DFT results

Within HSE, an O vacancy with added 2 H near the interface of orthorhombic Hf0.5Zr0.5O2(100) on amorphous SiO2 (0.3 Å into the orthorhombic Hf0.5Zr0.5O2 from interface 1) (remark: one site in one model; shallow levels aren't counted; the passivant doesn't stay bonded at the defect) is found to have a thermodynamically stable charge state at EF = E_VBM of orthorhombic Hf0.5Zr0.5O2 of 4 e and a preferred charge state with EF at the bottom of the conduction band of orthorhombic Hf0.5Zr0.5O2 of -2 e.